| formula | symmetry | system | expt. | functional | remark | result |
|---|---|---|---|---|---|---|
| monoclinic PbMg2Zn2SeTe4 | Cm | - | - | PBE0-1/3 | - | calculated E_gap 2.95 eV |
| monoclinic Sr2ZrPbO6 | P2_1/c | - | - | SevenNet-0 (machine-learned potential) | - | formation energy per atom -2.51 eV/atom |
| wurtzite mercury(II) sulfide | - | - | HgS (cinnabar (alpha), P3121): band gap 2.1 eV (direct) | HSE03 | - | calculated smallest valence-to-conduction band gap at the same k-point 0.284 eV |
| trigonal Cd6Hg2Se5Te3 | P3m1 | - | - | r2SCAN0 | - | calculated E_gap 1.15 eV |
| Nb3CrAl2C2 | P3m1 | - | - | PET-OMat-S (machine-learned potential) | - | frequency of the lowest Γ-point optical mode (negative values denote imaginary frequencies) 83.25 1/cm |
| monoclinic ScAg2InS4 | P2/m | - | - | GGA-PBEsol | doubtful | directional harmonic mean hole mass ⟨1/mh*⟩⁻¹ 0.523 m_0 |
| trigonal PbBeZn2Se4 | P3m1 | - | - | MACE-MPA-0 (machine-learned potential) | - | elastic constant C11 78.45 GPa; elastic constant C12 38.33 GPa; elastic constant C13 28.22 GPa; elastic constant C33 90.91 GPa; elastic constant C44 -23.15 GPa |
| Ta3W2Mo3 | Immm | +2.4% uniaxial strain along [010] | - | EAM (force field) | - | cell volume per atom 16.7 Å^3/atom |
| triclinic C18H8B2N4O4 | P-1 | under 3 GPa | - | HSEsol | - | me* 1.91 m_0 |
| cubic Ba2FeNbO6 (barium ferroniobate) | Fm-3m | - | - | r²SCAN | - | net magnetization 0.50 μB/atom |
| TaWNb2Si4Sb4 | I4mm | - | - | r²SCAN | - | elastic constant C33 272.8 GPa; elastic constant C44 107.0 GPa; Poisson's ratio (Hill) 0.218; aggregate compressional wave velocity VP 5.662 km/s; vt (polycrystal) 3.398 km/s; θD^el 426.9 K |
| monoclinic V2Sn3Te10 | C2/m | - | - | HSEsol | - | largest local magnetic moment (spin contribution) 1.945 μ_B |